Simulation summary

MS1 run on Y2InSi (space group Amm2) (remark: doubtful) finished: mean carrier speed at the Fermi energy = 3.678 10⁵ m/s
r2SCAN50 run on NiGeO3 (space group R3c) (remark: not the ground state) finished: net magnetization = 0.40 μ_B/atom
HISS run on HgHfCl6 (space group R-3) finished: computed bandgap = 3.98 eV
DFT (PBEsol) run on W2Ta (space group Cmcm), using the W2Mo cell parameters finished: computed bandgap = 0.00 eV
DFT (PBEsol) run on KLi2F3 (space group Immm), -0.8% (010) biaxial strain finished: energy difference ΔE with respect to the unstrained lattice = 0.394 meV per atom, mean in-plane stress σ∥ (positive = tensile) = -0.703 GPa
hybrid DFT (HSE06) run on BaAs2InS4 (space group I222) finished: computed bandgap = 0.00 eV
hybrid DFT (HSE06) run on Ir4As4TeSe3 (space group R3) finished: computed smallest direct gap = 2.325 eV
vdW-DF3-opt1 run on BePbZnCdS4 (space group I-4) finished: directionally averaged hole effective mass (harmonic mean) = 0.513 m_e
hybrid DFT (HSE06) run on IrSi2 (space group Fm-3m) finished: mean atomic volume = 15.1 A^3/atom
SevenNet-0 (machine-learned potential) run on ordered In1.5Al0.5Se3 (space group R3), -0.75% (0001) biaxial strain (remark: without LO-TO splitting) finished: highest Γ-point phonon frequency = 249 cm⁻¹
MACE-MPA-0 (machine-learned potential) run on Ti3Mo2 (space group R-3m), +2% (0001) biaxial strain finished: energy difference ΔE with respect to the unstrained lattice = 9.840 meV per atom, mean in-plane stress σ∥ (positive = tensile) = 4.975 GPa
DFT-LDA run on SnSSe (space group I2_12_12_1) (remark: doubtful: it relaxed to a cell whose proportions differ from the given one's by over 8%) finished: E_f = -0.31 eV/atom
PET-OMat-S (machine-learned potential) run on Zr2NiAs4 (space group P-4m2) (remark: without LO-TO splitting) finished: highest Γ-point phonon frequency = 286 cm⁻¹
hybrid DFT (HSE06) run on CsRbSn2O3 (space group R-3m) finished: computed bandgap = 1.80 eV
DFT (r2SCAN) run on In5P4Sb (space group I-4m2), -3% biaxial strain in the (001) plane finished: mean atomic volume = 26.7 A^3/atom
B3PW91 run on GaBNAs (space group P-6m2), -0.5% biaxial strain in the (0001) plane finished: computed bandgap = 0.87 eV